Relaxed structures from a DFT study of the Cd vacancy at the Cd core of the 30° Shockley partial in CdTe (F-43m)

They can include metastable forms and reference structures, such as a clean host or a free molecule. Learned potentials proposed many of the starting structures, and made any amorphous part.

The defect in the dipole's cell (Cd287Te288, charge -2), relaxed in r2SCAN:
575
Lattice="24.8616 -22.7179 1.0841 23.4425 22.7179 -1.3517 0 0 18.5481" pbc="T T T"
Cd 33.185 11.855 -0.671
Te 30.521 10.877 -0.554
Te 19.812 7.058 -0.486
Te 27.892 7.084 -0.451
Cd 30.56 8.044 -0.522
Te 22.475 10.847 -0.487
Cd 17.08 11.774 -0.55
Cd 25.154 11.802 -0.488
Te 17.113 14.63 -0.548
Te 25.168 14.643 -0.467
Cd 19.8 15.573 -0.473
Cd 27.848 15.61 -0.51
Cd 22.49 8.001 -0.444
Te 19.863 18.418 -0.39
Te 27.893 18.445 -0.426
Cd 22.553 19.376 -0.376
Cd 27.983 4.247 -0.343
Te 31.007 -0.466 -0.083
Cd 17.453 0.371 -0.053
Cd 25.537 0.467 -0.132
Te 20.363 -4.254 0.128
Te 28.444 -4.246 0.07
Cd 23.025 -3.311 0.062
Cd 31.127 -3.303 0.125
Cd 33.707 0.495 0.119
Te 36.64 -4.165 0.246
Te 17.769 -8.044 0.344
Cd 36.597 -7.012 0.331
Cd 15.048 -3.254 0.343
Cd 12.419 -7.087 0.611
Cd 39.361 -3.128 0.584
Te 9.739 -8.043 0.726
Te 12.402 -4.287 0.686
Cd 7.134 -3.286 0.844
Te 39.21 -0.341 0.806
Te 47.575 -0.498 0.853
Cd 44.911 0.453 0.922
Te 7.231 -0.452 0.962
Cd 4.592 0.499 1.083
Te 4.871 3.333 1.321
Cd 7.592 4.255 1.334
Cd 39.736 4.322 1.336
Te 7.656 7.108 1.44
Te 39.913 7.143 1.407
Te 37.251 3.109 1.615
Te 13.12 3.177 1.617
Cd 10.373 7.989 1.553
Cd 34.553 8.113 1.627
Te 34.532 10.932 1.641
Cd 13.068 11.814 1.641
Te 15.762 7.037 1.736
Cd 15.779 4.169 1.787
Te 31.908 7.097 1.786
Cd 18.441 7.982 1.825
Te 18.439 10.838 1.775
Te 26.505 10.863 1.829
Cd 21.121 11.783 1.829
Cd 29.179 11.825 1.77
Te 21.148 14.63 1.844
Te 29.18 14.659 1.802
Te 21.271 3.3 1.942
Cd 31.992 4.255 1.885
Te 23.861 7.078 1.88
Cd 26.537 8.023 1.866
Cd 23.83 15.586 1.856
Te 23.888 18.428 1.935
Cd 26.573 19.401 1.901
Cd 13.598 0.305 1.99
Te 29.33 3.292 1.977
Cd 23.942 4.236 1.977
Te 26.891 -0.487 2.194
Cd 21.52 0.471 2.179
Cd 29.554 0.459 2.168
Te 18.88 -0.488 2.261
Te 35.267 -0.32 2.312
Cd 24.383 -18.451 2.438
Te 24.39 -4.256 2.385
Te 32.522 -4.239 2.441
Cd 27.064 -3.32 2.376
Te 21.713 -19.429 2.51
Te 24.472 -15.611 2.526
Cd 27.155 -14.656 2.498
Te 27.182 -11.812 2.523
Cd 29.868 -10.87 2.539
Te 21.785 -8.035 2.542
Te 29.866 -8.023 2.496
Cd 24.457 -7.091 2.484
Cd 32.558 -7.087 2.547
Cd 19.013 -3.313 2.454
Cd 35.155 -3.112 2.456
Cd 19.145 -14.651 2.62
Te 35.247 -11.863 2.621
Cd 21.812 -10.868 2.567
Te 16.376 -4.293 2.627
Te 19.141 -11.82 2.665
Te 37.939 -8.04 2.652
Cd 16.423 -7.106 2.672
Cd 13.774 -10.867 2.847
Cd 40.623 -7.095 2.835
Te 13.756 -8.05 2.911
Te 40.668 -4.246 2.889
Cd 11.126 -3.285 3.032
Cd 43.368 -3.325 3.003
Cd 40.769 0.484 2.997
Cd 8.414 -7.086 3.055
Te 8.441 -4.263 3.144
Te 43.468 -0.48 3.182
Te 11.189 -0.479 3.329
Cd 8.578 0.532 3.263
Te 3.258 -0.474 3.394
Cd 0.603 0.478 3.446
Te 41.152 3.282 3.584
Te 8.95 3.343 3.66
Cd 35.953 4.338 3.738
Cd 38.568 8.089 3.723
Cd 11.72 4.179 3.865
Te 11.702 7.047 3.896
Te 35.899 7.16 3.921
Cd 14.398 7.964 4.05
Te 14.405 10.836 3.973
Cd 33.186 11.858 3.97
Te 17.215 3.279 4.15
Cd 30.561 8.044 4.1
Te 30.521 10.878 4.084
Cd 17.085 11.789 4.085
Cd 25.157 11.804 4.149
Te 17.109 14.646 4.073
Cd 27.85 15.611 4.128
Te 33.332 3.298 4.195
Te 19.817 7.07 4.157
Te 27.893 7.083 4.185
Cd 22.496 8.007 4.195
Te 22.477 10.852 4.151
Te 25.171 14.644 4.171
Cd 19.799 15.58 4.157
Te 19.862 18.427 4.228
Te 27.895 18.446 4.209
Cd 33.519 0.432 4.336
Te 25.313 3.298 4.307
Cd 19.886 4.222 4.25
Cd 27.977 4.245 4.28
Cd 22.554 19.384 4.255
Te 14.908 -0.509 4.5
Te 22.885 -0.48 4.508
Te 30.871 -0.501 4.52
Cd 25.542 0.468 4.503
Cd 17.53 0.468 4.583
Cd 28.402 -18.444 4.73
Te 28.428 -4.261 4.706
Cd 23.032 -3.312 4.699
Cd 31.116 -3.332 4.73
Te 25.709 -19.404 4.751
Cd 20.363 -18.464 4.818
Te 28.49 -15.599 4.814
Cd 23.132 -14.663 4.847
Cd 31.189 -14.668 4.846
Cd 25.829 -10.876 4.84
Te 25.81 -8.036 4.806
Cd 28.491 -7.101 4.804
Te 20.374 -4.265 4.771
Te 36.597 -4.185 4.806
Te 20.461 -15.625 4.927
Te 23.151 -11.823 4.882
Te 31.216 -11.815 4.86
Cd 33.917 -10.9 4.939
Te 33.92 -8.039 4.875
Cd 20.434 -7.092 4.865
Cd 36.598 -7.042 4.949
Cd 15.031 -3.29 4.944
Cd 17.796 -10.877 4.99
Te 17.773 -8.054 4.984
Te 15.12 -11.805 5.153
Cd 12.422 -7.097 5.247
Cd 39.294 -3.345 5.217
Te 12.398 -4.288 5.346
Te 9.738 -8.039 5.368
Cd 7.138 -3.291 5.474
Te 39.586 -0.484 5.491
Te 47.533 -0.487 5.473
Cd 44.861 0.467 5.491
Te 7.246 -0.455 5.587
Cd 4.605 0.499 5.717
Cd 12.498 0.3 5.828
Cd 39.916 4.319 5.909
Te 4.881 3.332 5.958
Cd 7.608 4.249 5.993
Te 39.915 7.143 6.029
Cd 37.184 0.741 6.064
Te 7.66 7.103 6.085
Te 13.037 3.167 6.184
Te 37.211 3.501 6.205
Cd 10.382 7.968 6.235
Cd 34.553 8.087 6.241
Te 34.535 10.912 6.274
Cd 13.063 11.812 6.278
Cd 15.748 4.077 6.444
Te 15.739 6.975 6.377
Te 31.902 7.102 6.422
Te 18.429 10.822 6.408
Cd 29.179 11.822 6.407
Te 29.177 14.655 6.44
Cd 31.977 4.268 6.468
Te 23.866 7.078 6.518
Cd 18.409 7.959 6.463
Cd 26.54 8.024 6.501
Te 26.504 10.862 6.466
Cd 21.11 11.775 6.465
Te 21.142 14.626 6.475
Cd 23.825 15.585 6.49
Cd 26.574 19.401 6.536
Te 21.279 3.299 6.585
Te 29.325 3.299 6.613
Cd 23.948 4.237 6.617
Te 23.886 18.429 6.566
Te 26.885 -0.486 6.84
Te 34.837 -0.499 6.82
Cd 21.53 0.467 6.814
Cd 29.544 0.474 6.825
Te 18.89 -0.483 6.894
Te 24.389 -4.256 7.026
Cd 27.062 -3.321 7.013
Te 21.691 -19.424 7.13
Cd 24.37 -18.454 7.067
Cd 27.148 -14.66 7.133
Te 29.855 -8.033 7.13
Cd 24.456 -7.092 7.122
Te 32.505 -4.256 7.073
Cd 18.997 -3.313 7.074
Cd 35.208 -3.333 7.104
Te 24.464 -15.613 7.159
Cd 19.149 -14.644 7.249
Te 27.176 -11.816 7.158
Cd 21.815 -10.867 7.204
Cd 29.863 -10.879 7.173
Te 21.785 -8.035 7.184
Cd 32.545 -7.106 7.177
Te 35.247 -11.876 7.269
Te 19.142 -11.817 7.303
Te 37.937 -8.04 7.286
Cd 16.421 -7.093 7.299
Te 16.361 -4.284 7.258
Cd 13.771 -10.867 7.48
Cd 40.633 -7.131 7.479
Te 40.678 -4.273 7.54
Te 13.757 -8.051 7.551
Cd 43.387 -3.354 7.635
Cd 8.409 -7.087 7.697
Cd 11.086 -3.227 7.664
Te 8.426 -4.268 7.784
Te 43.57 -0.508 7.84
Cd 40.94 0.511 7.819
Cd 8.645 0.424 7.902
Te 3.249 -0.473 8.018
Cd 0.59 0.478 8.059
Te 11.235 -0.494 8.154
Te 41.159 3.314 8.245
Te 8.932 3.279 8.309
Cd 38.589 8.088 8.359
Cd 11.703 4.037 8.523
Te 11.71 6.953 8.549
Cd 35.877 4.376 8.558
Te 35.903 7.186 8.565
Te 14.398 10.824 8.606
Cd 33.19 11.848 8.6
Cd 14.379 7.951 8.673
Cd 30.557 8.045 8.743
Te 30.522 10.877 8.722
Cd 17.081 11.771 8.72
Te 17.112 14.63 8.719
Te 17.204 3.228 8.795
Te 33.288 3.317 8.833
Te 19.812 7.059 8.787
Te 27.891 7.085 8.825
Cd 22.49 8.001 8.829
Te 22.474 10.848 8.785
Cd 25.153 11.802 8.785
Te 25.167 14.643 8.805
Cd 19.803 15.568 8.796
Cd 27.847 15.61 8.764
Te 27.892 18.446 8.846
Te 25.316 3.298 8.949
Cd 19.858 4.206 8.88
Cd 27.978 4.25 8.924
Te 19.865 18.417 8.871
Cd 22.558 19.378 8.892
Te 14.871 -0.562 8.968
Cd 25.534 0.467 9.148
Cd 33.515 0.509 9.136
Te 22.878 -0.48 9.152
Te 30.887 -0.504 9.163
Cd 17.456 0.371 9.223
Te 28.431 -4.261 9.343
Cd 23.023 -3.313 9.337
Te 25.7 -19.405 9.379
Cd 28.396 -18.448 9.359
Te 28.483 -15.602 9.449
Te 25.812 -8.035 9.443
Cd 28.493 -7.103 9.443
Te 20.361 -4.256 9.403
Cd 31.118 -3.343 9.377
Cd 20.397 -18.453 9.459
Cd 23.138 -14.661 9.484
Cd 31.179 -14.665 9.479
Te 23.153 -11.822 9.519
Te 31.212 -11.814 9.496
Cd 25.831 -10.876 9.478
Te 33.914 -8.032 9.512
Cd 20.429 -7.083 9.502
Te 36.615 -4.202 9.48
Te 20.461 -15.618 9.562
Cd 17.797 -10.87 9.626
Cd 33.91 -10.892 9.571
Te 17.767 -8.047 9.618
Cd 36.602 -7.076 9.596
Cd 15.048 -3.256 9.618
Te 15.121 -11.808 9.786
Cd 12.419 -7.089 9.886
Cd 39.326 -3.374 9.874
Te 9.74 -8.049 10.002
Te 12.403 -4.29 9.961
Cd 7.133 -3.286 10.118
Te 47.574 -0.495 10.117
Te 7.226 -0.452 10.234
Te 39.602 -0.503 10.172
Cd 44.918 0.469 10.168
Cd 4.587 0.499 10.349
Te 4.867 3.332 10.593
Cd 7.59 4.253 10.608
Cd 39.941 4.355 10.593
Te 7.654 7.107 10.714
Te 39.921 7.165 10.678
Cd 37.238 0.742 10.845
Cd 10.371 7.986 10.828
Te 13.12 3.176 10.891
Te 37.24 3.5 10.902
Cd 34.553 8.1 10.899
Te 34.535 10.919 10.914
Cd 13.068 11.801 10.917
Te 15.76 7.037 11.011
Te 18.437 10.838 11.048
Cd 29.178 11.824 11.045
Cd 15.779 4.169 11.061
Te 31.905 7.105 11.064
Cd 18.44 7.981 11.097
Cd 26.534 8.025 11.142
Te 26.503 10.864 11.103
Cd 21.12 11.782 11.101
Te 21.146 14.629 11.116
Te 29.179 14.658 11.075
Cd 23.829 15.587 11.128
Te 21.273 3.3 11.217
Cd 31.964 4.277 11.156
Te 23.861 7.078 11.155
Te 23.886 18.429 11.207
Cd 26.571 19.401 11.174
Cd 13.596 0.303 11.263
Te 29.323 3.292 11.255
Cd 23.944 4.236 11.255
Te 18.883 -0.488 11.537
Te 26.89 -0.487 11.479
Te 34.867 -0.497 11.496
Cd 21.524 0.471 11.46
Cd 29.55 0.465 11.475
Cd 24.382 -18.451 11.706
Te 24.39 -4.255 11.66
Te 32.501 -4.26 11.719
Cd 19.013 -3.314 11.729
Cd 27.065 -3.322 11.654
Te 21.7 -19.419 11.776
Te 24.466 -15.611 11.798
Cd 27.152 -14.66 11.772
Te 27.177 -11.815 11.797
Cd 21.818 -10.864 11.841
Cd 29.865 -10.88 11.814
Te 21.785 -8.033 11.817
Te 29.855 -8.032 11.77
Cd 24.458 -7.09 11.759
Cd 32.547 -7.115 11.827
Cd 35.199 -3.357 11.776
Cd 19.164 -14.636 11.893
Te 35.244 -11.865 11.897
Te 19.144 -11.811 11.938
Te 37.94 -8.048 11.934
Cd 16.422 -7.109 11.946
Te 16.376 -4.295 11.902
Cd 13.776 -10.875 12.121
Cd 40.638 -7.142 12.126
Te 13.756 -8.058 12.186
Te 40.687 -4.283 12.199
Cd 8.414 -7.089 12.328
Cd 43.397 -3.361 12.283
Cd 11.124 -3.287 12.306
Te 8.439 -4.266 12.417
Te 43.586 -0.513 12.482
Cd 8.576 0.531 12.535
Cd 40.961 0.512 12.523
Te 11.187 -0.48 12.601
Te 3.259 -0.473 12.664
Cd 0.606 0.481 12.714
Te 8.948 3.341 12.934
Te 41.172 3.318 12.905
Cd 38.594 8.086 13.028
Cd 11.718 4.178 13.138
Te 11.701 7.045 13.17
Te 35.906 7.184 13.211
Cd 33.189 11.852 13.245
Cd 35.889 4.374 13.278
Cd 14.397 7.962 13.325
Te 14.403 10.834 13.253
Te 17.215 3.279 13.423
Te 19.815 7.07 13.43
Cd 30.557 8.044 13.39
Te 22.475 10.853 13.424
Te 30.522 10.877 13.359
Cd 17.086 11.777 13.365
Cd 25.154 11.805 13.423
Te 17.114 14.633 13.368
Te 25.168 14.645 13.444
Cd 19.805 15.567 13.438
Cd 27.848 15.612 13.401
Te 33.297 3.309 13.487
Cd 19.885 4.222 13.524
Te 27.891 7.082 13.461
Cd 22.494 8.008 13.469
Te 19.869 18.413 13.518
Te 27.892 18.447 13.482
Cd 22.559 19.379 13.535
Te 25.318 3.297 13.586
Cd 27.981 4.246 13.573
Te 14.906 -0.511 13.772
Te 22.896 -0.477 13.787
Te 30.901 -0.501 13.809
Cd 25.556 0.468 13.798
Cd 33.533 0.505 13.849
Cd 17.528 0.467 13.857
Te 25.703 -19.402 14.022
Cd 28.399 -18.445 14.002
Te 20.377 -4.263 14.046
Te 28.435 -4.256 13.983
Cd 23.034 -3.31 13.976
Cd 31.125 -3.338 14.036
Cd 20.409 -18.448 14.112
Te 28.489 -15.599 14.088
Cd 23.141 -14.657 14.124
Cd 31.189 -14.669 14.121
Te 31.215 -11.816 14.136
Cd 25.832 -10.872 14.116
Te 25.812 -8.032 14.081
Cd 20.436 -7.091 14.141
Cd 28.493 -7.097 14.083
Te 36.618 -4.197 14.133
Te 20.464 -15.612 14.206
Te 23.153 -11.818 14.157
Cd 33.916 -10.904 14.217
Te 33.918 -8.04 14.156
Cd 36.603 -7.069 14.241
Cd 15.03 -3.291 14.218
Cd 17.8 -10.875 14.269
Te 17.774 -8.053 14.259
Te 15.123 -11.81 14.429
Cd 12.421 -7.099 14.52
Cd 39.33 -3.342 14.527
Te 9.738 -8.045 14.64
Te 12.397 -4.291 14.619
Cd 7.135 -3.291 14.746
Te 39.627 -0.497 14.843
Te 47.576 -0.494 14.758
Cd 44.92 0.477 14.817
Te 7.245 -0.455 14.86
Cd 4.604 0.5 14.991
Cd 12.496 0.3 15.1
Te 4.879 3.333 15.23
Cd 7.607 4.249 15.266
Cd 39.947 4.317 15.287
Te 39.926 7.144 15.33
Te 7.66 7.103 15.359
Te 13.036 3.166 15.457
Cd 10.381 7.968 15.51
Cd 34.551 8.091 15.549
Cd 37.286 0.746 15.632
Te 37.243 3.51 15.6
Te 34.535 10.915 15.552
Cd 13.061 11.816 15.558
Cd 15.747 4.076 15.718
Te 15.738 6.973 15.652
Te 31.904 7.095 15.702
Cd 18.408 7.956 15.739
Te 18.43 10.818 15.688
Te 26.503 10.863 15.739
Cd 21.11 11.773 15.742
Cd 29.177 11.823 15.682
Te 29.176 14.655 15.712
Cd 31.985 4.263 15.833
Te 23.864 7.079 15.791
Cd 26.538 8.024 15.779
Te 21.144 14.622 15.758
Cd 23.826 15.583 15.767
Te 23.888 18.426 15.847
Cd 26.574 19.399 15.813
Te 21.279 3.3 15.858
Te 29.334 3.288 15.896
Cd 23.948 4.238 15.893
Te 26.925 -0.477 16.125
Cd 21.529 0.468 16.087
Te 18.889 -0.482 16.166
Te 34.883 -0.484 16.181
Cd 29.601 0.463 16.154
Cd 24.379 -18.45 16.349
Te 24.396 -4.25 16.3
Cd 18.997 -3.312 16.348
Cd 27.069 -3.313 16.294
Te 21.7 -19.414 16.429
Te 24.469 -15.609 16.436
Cd 27.152 -14.656 16.408
Te 27.179 -11.812 16.434
Cd 29.866 -10.874 16.45
Te 29.858 -8.027 16.406
Cd 24.461 -7.086 16.399
Te 32.514 -4.247 16.364
Cd 19.158 -14.639 16.542
Te 35.247 -11.877 16.546
Cd 21.819 -10.863 16.482
Te 21.789 -8.031 16.459
Cd 32.548 -7.097 16.464
Te 16.361 -4.282 16.531
Cd 35.224 -3.339 16.454
Te 19.147 -11.812 16.58
Te 37.933 -8.038 16.581
Cd 16.422 -7.091 16.575
Cd 13.772 -10.867 16.758
Te 13.758 -8.051 16.823
Cd 40.628 -7.124 16.769
Te 40.677 -4.276 16.85
Cd 43.381 -3.358 16.922
Cd 11.085 -3.227 16.936
Cd 8.408 -7.087 16.968
Te 8.424 -4.268 17.056
Te 43.601 -0.518 17.122
Cd 8.643 0.424 17.175
Te 3.262 -0.475 17.298
Cd 40.953 0.423 17.321
Te 11.233 -0.494 17.426
Cd 0.606 0.479 17.355
Te 8.931 3.279 17.582
Te 41.172 3.287 17.589
Cd 38.58 8.096 17.662
Cd 11.703 4.037 17.797
Te 11.71 6.952 17.823
Te 35.904 7.182 17.854
Cd 14.379 7.951 17.948
Te 14.398 10.823 17.882
Te 17.203 3.228 18.068
Te 33.332 3.293 18.129
Cd 35.957 4.372 18.075
Te 14.868 -0.561 18.241
Te 25.317 3.299 18.221
Cd 19.857 4.206 18.153
Te 22.88 -0.478 18.422
Cd 28.401 -18.445 18.634
Te 25.707 -19.403 18.659
Te 28.487 -15.599 18.724
Te 25.82 -8.028 18.718
Cd 28.502 -7.088 18.721
Cd 20.373 -18.457 18.765
Te 20.471 -15.619 18.845
Cd 23.142 -14.658 18.763
Cd 31.182 -14.66 18.754
Te 23.158 -11.819 18.795
Te 31.215 -11.809 18.771
Cd 25.835 -10.868 18.754
Cd 33.913 -10.881 18.846
Te 33.923 -8.025 18.787
Cd 20.43 -7.081 18.778
Cd 17.798 -10.867 18.905
Te 15.122 -11.799 19.062
